Calculations on CsAgAl2Cl8 [P-3] with r²SCAN+rVV10 yield a principal EFG component Vzz at the Cs site of 1.43 ×10²¹ V/m², a Cs-site field-gradient asymmetry parameter of 0.00, a magnitude of CQ(Cs) of 0.119 MHz, a highest ν_NQR(Cs) of 0.025 MHz, a principal EFG component Vzz at the Ag site of -0.58 ×10²¹ V/m² and an Ag-site field-gradient asymmetry parameter of 0.00.
Calculations on thallium molybdenum selenide (TlMo6Se8) [R-3] with r²SCAN yield an imaginary part of the interband dielectric function at 0.5 eV of 13, an imaginary part of the interband dielectric function at 0.75 eV of 14, an imaginary part of the interband dielectric function at 1 eV of 7.2, an imaginary part of the interband dielectric function at 1.25 eV of 4.7, an imaginary part of the interband dielectric function at 1.5 eV of 3.9 and an imaginary part of the interband dielectric function at 2 eV of 5.8.